rev-vdW-DF2//r2SCAN+rVV10 run on amorphous MoO3 with an OH density of 4.1 nm⁻², as a model of native Mo oxide, reaction [C4H9S]* + MoCl5 → Cl* + [C4H9S]MoCl4 at a full inhibitor layer of butanethiol (bound by BuSH + OH* → C4H9S* + H2O; 4.1 per nm²), less one molecule per cell,, 1.46 nm² of surface per supercell (remark: not checked against measurements; one patch of a glass that a learned potential made) finished: ETS − E(separated reactants) = -0.10 eV, activation energy Ea referenced to the adsorbed state = 0.68 eV
scalar-relativistic r2SCAN run on isolated neutral H–B diatomic system, lowest-energy electronic state found finished: ΔE from the lowest to the next-lowest electronic configuration found at R = 0.7 Å = 0.27 eV, ΔE from the lowest to the next-lowest electronic configuration found at R = 0.8 Å = 0.30 eV, ΔE from the lowest to the next-lowest electronic configuration found at R = 0.9 Å = 0.36 eV, ΔE from the lowest to the next-lowest electronic configuration found at R = 1 Å = 0.43 eV
r2SCAN+rVV10 run on a 5-atom Cu cluster on Si(110), with one H on each top Si atom (remark: this method missed its lab check; reactions weren't searched for, so a lower one may exist) finished: energy difference E(surface bonds broken) − E(lowest intact form) = -3.68 eV
PBEsol run on hydroxylated α-cristobalite SiO2(101) (single silanols, 4.9 OH/nm²), band of the bend of OH bonded to Si (2 modes per cell) at the reacting site after the step O-H* + Si(nPr)Cl3 → O-SiCl3* + C3H8, computational cell 1.6 nm² in area (remark: not checked against measurements; the product may have lower forms; less sure, as it couples to atoms that were held) finished: IR intensity per cell with the field normal to the surface = 74 km/mol
harmonic transition-state theory on rev-vdW-DF2 run on hydrogen loss from adsorbed CHCHC (CHCHC* → CCHC* + H*) on the Si/Ti-terminated C54-TiSi2(131) slab with bulk axes a < b < c (remark: this method missed its lab check on barriers) finished: log10(kf/s⁻¹) at 200 °C = 4.6, log10(kf/s⁻¹) at 300 °C = 6.1, log10(kf/s⁻¹) at 400 °C = 7.2, common logarithm of the rate constant of the back reaction in s⁻¹ per site, at 300 °C and unit coverages = 7.6
r2SCAN run on zinc blende GaN co-doped with 25% Ca and 25% Si on the cation sites, σ = 0, single SQS configuration, Ga24Ca12Si12N48 (remark: not checked against measurements) finished: energy relative to the wurtzite phase = 82.6 meV per formula unit
PBE0-D3(BJ)//ωB97X-D3(BJ) run on H⁻ production by DEA to gas-phase MoH6 with MoH5 as the neutral fragment (remark: not checked against measurements) finished: Eth (thermochemical, 0 K) = 1.90 eV
r2SCAN run on amorphous In-Ga-Zn oxide (In:Ga:Zn = 4:1:1), In atom (bonded to 6 O; 2.60 Å from the defect) at an O vacancy holding one H (charge +1; as H on metal; the missing O was bonded to 4 In; nearest metals In at 2.0 Å, In at 2.3 Å, In at 2.6 Å, In at 2.6 Å and In at 3.5 Å) (remark: not checked against measurements; a learned potential made the glass; without the cell's charged background, about 0.2 eV higher per unit of positive charge; with the core hole its sign may differ) finished: initial-state contribution to the In 1s binding energy shift from the average over In atoms in the defect-free film = 0.57 eV, defect-induced initial-state shift in the In 1s binding energy of the same atom = 0.43 eV
r2SCAN with HSE06 band edges run on FeSi-type RuSi, substitutional carbon impurity at the silicon site, optimal growth conditions for doping, C at 0 eV and Si at -1.32 eV on a chemical-potential scale where the pure elements are 0 (remark: an unsure finite-size correction; not checked against measurements) finished: formation energy in the 0 charge state with the Fermi level at the valence band maximum = 2.55 eV, formation energy (EF = Eg/2) = 2.55 eV
r2SCAN+rVV10//rev-vdW-DF2 run on Zn(Me-amd) adsorbed on Rh(111), Me-amd: N,N'-dimethylacetamidinate (remark: the same calculation in rev-vdW-DF2 missed its lab check; the slab's lower magnetic state isn't used) finished: formation energy ΔEf with respect to solid zinc and gaseous CH4, NH3 and H2 = 3.01 eV
r2SCAN+rVV10 run on clean Mo(110), reaction MoO2Cl2 → MoO2Cl* + Cl* at a full inhibitor layer of chlorotrimethylsilane (bound by SiMe3Cl → SiC3H9* + Cl*; 2.0 per nm²), less one molecule per cell,, 1.54 nm² of surface per supercell (remark: not checked against measurements) finished: energy change of reaction from isolated reactants to adsorbed products = -5.72 eV
RPBE//r2SCAN+rVV10 run on δ-ZnCl2(100), reaction Zn* + 2 Cl* + 2 CH3CN(g) → Zn vacancy + ZnCl2(CH3CN)2(g) at a top Zn atom (originally bonded to 4 Cl), 1.82 nm² cell (remark: not checked against measurements) finished: energy change of the overall reaction per etched atom = 0.61 eV
ωB97X-D3(BJ) run on gaseous Ru(EtCp)Et(CO)2⁻, doublet, anion of: dicarbonyl(ethyl)(ethylcyclopentadienyl)ruthenium finished: Hirshfeld charge of the ruthenium atom = 0.32 e, Hirshfeld charge on the EtCp ligand = -0.42 e, Hirshfeld charge on the ethyl group = -0.29 e, lowest Hirshfeld charge on any carbonyl ligand = -0.35 e, most positive carbonyl ligand charge (Hirshfeld) = -0.25 e, Hirshfeld spin density on Ru = 0.32
r2SCAN+rVV10 run on clean In2O3(111) surface of the bixbyite phase, top In atom (originally bonded to 5 O) carrying 3 Cl and 1 PEt3 (the surface has 3 H on its O atoms), periodic surface cell, 1.78 nm² in area (remark: a state may be metastable) finished: Bader charge on In = 1.54 e, total net charge on the ligands (Bader) = -1.52 e, displacement of the In atom toward the vacuum = 2.38 Å, shortest surface bond of the In atom = 2.10 Å, number of surface atoms still bonded to the In atom = 1
LAK run on YAuAl [Pnma], r2SCAN-relaxed structure, b < a < c finished: mean Fermi velocity vF = 5.00 ×10⁵ m/s
r2SCAN+rVV10 run on clean cubic TaN(100) in a distorted geometry, C atom (bonded to 3 H and N; one of 2 alike) of intact adsorbed SiMe3(NMe2), θ = 0.65 nm⁻² (remark: the thin slab distorts; the surface is metastable, as it has a lower form; at best metastable, as a reacted form is lower) finished: min. C-H bond distance = 1.09 Å, maximum bond distance r_max(C–H) = 1.10 Å, C-N bond distance = 1.49 Å, z − z(top heavy atom of the adsorbate-free surface) = 2.2 Å
RPBE-D3(0) on r2SCAN+rVV10 geometries run on one CO2 molecule on free-standing monolayer h-BN with a four-atom hole (one N and its three neighbours) whose 6 rim atoms are replaced by O (remark: r2SCAN+rVV10 missed its lab check on the few such cases measured) finished: Ead at the equilibrium physisorption distance (negative means bound) = -0.190 eV, energy at the in-pore minimum relative to the free gas = 0.403 eV
B3LYP-D4/C-PCM run on intermediate in the aqueous oxidation of the Si-Si bond of Si(OH)F-Si on an edge of a ten-atom cage cut from silicon and capped with H, as on a (100) face (a cluster model of silicon) by HO2⁻, 3 further explicit waters, etchant at 1 mol/L, multistep oxidation; at this point: adduct finished: length of the Si–Si bond to the leaving group = 2.366 Å
rev-vdW-DF2 run on one S-for-Al substitution 4.0 Å deep in Al3Ta(110) with Al termination (remark: this method missed its lab check on pure metals) finished: formation energy of substitutional S on the Al site relative to H2S(g) − H2(g) and Al(s) = 1.20 eV
DD-PBE0 run on interstitial F in amorphous In-Ga-Zn-O with an In:Ga:Zn atomic ratio of 3:2:1, site where it relaxes to a fluoride ion in charge state -1, F coordinated to two In atoms at 2.17 and 2.17 Å, EF at the CBM, relative to ½F2 (remark: a learned potential made the glass; not checked against measurements; one site in one model) finished: formation energy in charge state -1 = -3.83 eV
r2SCAN-D4//ωB97X-D3(BJ) run on reaction of RuF5 with N2H4 to form Ru(NH2NH)F4 and HF in the gas phase (remark: the same calculation in ωB97M-V missed its lab check on activation energies) finished: H(TS) − H(separated reactants) at 298 K on the doublet (S = 1/2) surface = -93.1 kJ mol⁻¹
HSE06 on r2SCAN geometries run on amorphous In-Ga-Zn oxide (In:Ga:Zn = 2:2:1), O atom (bonded to 2 In and 1 Ga at 1.84 to 2.22 Å), defect-free, quenched sample 3 (remark: such values missed their lab check; a learned potential made the glass) finished: ¹⁷O QCC (C_Q) = 5.77 MHz
PBEsol on r2SCAN+rVV10 geometries run on freestanding (100)-oriented film of rocksalt MgO (Fm-3m, 8 cation layers thick), 2×2 supercell, 5 H2O adsorbed on each surface per 35 Å² cell (remark: not checked against measurements) finished: energy relative to the bulk rock salt (Fm-3m) phase and free H2O at 0 K = -148.0 meV per cation
r2SCAN+rVV10 run on free-standing (111) slab of polar orthorhombic (Pca21) HfO2 with 5 cation layers, biaxially strained by +3%, bare surfaces, polar axis [001] (remark: not checked against measurements) finished: average bond length d_avg in cation layer 1 counted from the face on the positive side of the polarization = 2.108 Å, average bond length d_avg in cation layer 2 counted from the face on the positive side of the polarization = 2.125 Å, average bond length d_avg in cation layer 3 counted from the face on the positive side of the polarization = 2.126 Å, average bond length d_avg in cation layer 4 counted from the face on the positive side of the polarization = 2.131 Å, average bond length d_avg in cation layer 5 counted from the face on the positive side of the polarization = 2.117 Å
rev-vdW-DF2 on r2SCAN+rVV10 geometries run on one Ti atom on a free-standing GaSe monolayer missing one Se atom from its upper face (remark: the same calculation in r2SCAN+rVV10 missed its lab check; a lower state that displaces an atom of the sheet isn't counted) finished: −ΔE_ads at the most stable site, relative to the free atom = 5.03 eV, ΔE_min (ref. adatom on pristine sheet) = -3.54 eV
r2SCAN ΔSCF run on amorphous In-Ga-O with In:Ga = 1:5, O atom (of those within 4 Å) whose 1s level changes most at an O vacancy holding one H (charge +1) (remark: not checked against measurements; a learned potential made the glass; some sites include a lasting rearrangement of the glass) finished: site-to-site variation (1σ) in the O 1s core-level shift across 6 sites = 0.40 eV
optB88-vdW//rev-vdW-DF2 run on WOF3 [P212121] (remark: not checked against measurements; open d shells are described poorly without a U) finished: ΔHf(298 K), harmonic, vs. W(s), O2(g, 1 bar) and F2(g, 1 bar) = -2.607 eV/atom
rev-vdW-DF2 run on S_ad on the (100) face of Ir, S at its most stable site, 1.7 atoms/nm² (remark: the real surface reconstructs, unlike this one) finished: S local vibrational mode (LVM) frequency, lowest of three, host frozen = 199 cm^-1, S vibrational frequency (second highest of three modes, frozen lattice) = 200 cm^-1, highest of three vibrational eigenfrequencies with only the S atom free to move = 307 cm^-1
LDA on r2SCAN+rVV10 geometries run on shorted FeCAP made of (111)-oriented Pca21 Hf0.5Zr0.5O2 and Ru(0001) electrodes, 6 cation planes thick, ordered alloy, hcp Ru strained to fit the film, abrupt single-domain model, polarization counted from cubic fluorite, with W in place of all the outermost cations and 1 O added for each outermost cation at its top interface, polarized away from the top interface (remark: the same calculation in HSE06 missed its lab check; the film became distorted at an interface) finished: electron Schottky barrier height with polarization pointing away from the interface = 1.47 eV, conduction-band offset from the electrode Fermi level (P toward the interface) = 1.66 eV, EF − EV at the interface that the polarisation points away from = 2.44 eV, hole SBH at the interface on the head side of the polarization vector = 2.25 eV
B2GP-PLYP-D3(BJ)//ωB97X-D3(BJ) run on the gas-phase ion-pair formation e⁻ + SnMe2(NMe2) → SnMe2⁺ + NMe2⁻ + e⁻ (remark: not checked against measurements) finished: Eth (thermochemical, 0 K) = 8.78 eV
HSE06 run on one extra H2O molecule (intact or dissociated into two OH groups) in amorphous In-Ga-Zn-O (In:Ga:Zn = 2:1:3), at a site beside a void where it rests at charge 0 as two hydroxyls, with O bonded to Zn at 1.97 Å, Zn at 2.08 Å, In at 2.26 Å, and O bonded to Ga at 1.84 Å, Zn at 2.04 Å, Fermi level at the conduction band minimum, against water vapour (remark: a learned potential made the glass; not checked against measurements, and a related check on crystals missed; without dispersion; one site in one model) finished: formation energy in charge state 0 = -0.76 eV
r2SCAN with semicore states run on amorphous InGaZnO4 of low density (5.24 g/cm³), O atom (bonded to 1 In and 2 Ga at 1.87 to 2.09 Å), defect-free, quenched sample 3 (remark: such values missed their lab check; a learned potential made the glass) finished: ¹⁷O QCC (C_Q) = 4.75 MHz